When Ni4Pt5 (space group I4/mmm) is calculated with r2SCAN, the density of states within about 0.2 eV of the Fermi level is 1.154 states/eV per atom, the spin polarisation near the Fermi level is -68.28 % and the largest spin moment on one atom is 0.971 μB.
When the (100) surface of CaZn3Ga (space group I4mm) (8.3 Å film) is calculated with r2SCAN+rVV10, the density of states within about 0.2 eV of the Fermi level is 0.374 states/eV per atom.
When a (100)-oriented surface of Ni5Pd2Pt2 (space group C2/m) (15.6 Å thick layer) is calculated with HSE06, the density of states within about 0.2 eV of the Fermi level is 0.266 states/eV per atom, the spin polarisation near the Fermi level is -27.03 % and the largest spin moment on one atom is 1.313 μB.
When a (110)-oriented surface of PbPd2Sc (space group Fm-3m) (7.0 Å thick layer) is calculated with HSE06, the density of states within about 0.2 eV of the Fermi level is 0.377 states/eV per atom.
We ran r2SCAN on a (100)-oriented surface of NiCuLaGe2 (space group P4/nmm) (8.4 Å thick layer) and found that its density of states within about 0.2 eV of the Fermi level is 0.583 states/eV per atom.
When a (100)-oriented surface of AuPd (space group Pmma) (4.7 Å thick layer) is calculated with optB88-vdW, the density of states within about 0.2 eV of the Fermi level is 0.973 states/eV per atom.
We ran PBEsol on a (100)-oriented surface of KAgF3 (potassium trifluoroargentate(II)) (space group Pnma) (6.2 Å thick layer) and found that its density of states within about 0.2 eV of the Fermi level is 0.196 states/eV per atom.
When the (110) surface of Ba2CaFeO6 (space group Fm-3m) (8.7 Å film) is calculated with HSE06, the density of states within about 0.2 eV of the Fermi level is 0.168 states/eV per atom, the spin polarisation near the Fermi level is -100 % and the largest spin moment on one atom is 2.741 μB.
When a (100)-oriented film of Al2Au2Zr (ca. 8 Å thick, outermost aluminum exchanged for tin) is calculated with HSE06, the density of states within about 0.2 eV of the Fermi level is 0.410 states/eV per atom.
When a (110)-oriented surface of InPd2Mn (space group Fm-3m) (6.7 Å thick layer) is calculated with AM05, the density of states within about 0.2 eV of the Fermi level is 0.604 states/eV per atom and the largest spin moment on one atom is 4.191 μB.
When SrAg2Zn (space group R3m) is calculated with PBEsol, the density of states within about 0.2 eV of the Fermi level is 0.424 states/eV per atom, the mean Fermi velocity is 7.654 10⁵ m/s, the shear modulus (Hill average) is 16.68 GPa, the Young's modulus (Hill average) is 44.63 GPa, the elastic constant C11 is 94.65 GPa and the elastic constant C12 is 49.92 GPa.
When InNiCoSb (space group P21) is calculated with r2SCAN, the density of states within about 0.2 eV of the Fermi level is 0.556 states/eV per atom.